Simulation summary

| Crystal | Symmetry | Method | avg. Bader charge (La) [e] | avg. Bader charge (Cu) [e] | avg. Bader charge (Rh) [e] | avg. Bader charge (O) [e] |
|---|---|---|---|---|---|---|
| La2CuRhO6 | P-1 | r²SCAN+U | 2.16 | 1.24 | 1.56 | -1.18 |